vdW-DF-C09 gives Ti5MoN6 (I4/mmm) (remark: doubtful: it includes the strain energy of another functional's geometry) a mixing energy relative to MoN and TiN in the Pm$\bar{3}$m structure of -12.21 meV per atom.